Calculated properties

RPBE//rev-vdW-DF2 run on the reaction chd* → cyclo[CH2CHCHCHCHCH]* + H* on Ru(10-15), chd: 1,3-cyclohexadiene finished: intrinsic activation energy of the surface step, from the adsorbed reactant = 0.35 eV, energy of the activated complex relative to the reactant in the gas phase = -1.25 eV
r²SCAN+rVV10//rev-vdW-DF2 run on *BHCl2 → *BCl2 + *H over Mo(111) (remark: the same calculation in rev-vdW-DF2 missed its lab check; further bonds break past the saddle) finished: intrinsic activation energy of the surface step, from the adsorbed reactant = 0.69 eV, energy of the activated complex relative to the reactant in the gas phase = -2.09 eV
optB88-vdW//rev-vdW-DF2 run on reaction Rh(cyclo[CCH2CH2CHCHCH2CH2CH])(acac)* → Rh(acac)* + cyclo[CCH2CH2CHCHCH2CH2CH]* on Rh(211), acac: acetylacetonate (remark: the same calculation in rev-vdW-DF2 missed its lab check; the barrier may be far too high, as the path may not begin at the reactant's lowest pose; DFT didn't follow the whole path) finished: intrinsic activation energy of the surface step, from the adsorbed reactant = 0.62 eV
r²SCAN+rVV10//rev-vdW-DF2 run on *CHCHC → *CCHC + *H over Ir(211) (remark: the same calculation in rev-vdW-DF2 missed its lab check) finished: intrinsic activation energy of the surface step, from the adsorbed reactant = 1.23 eV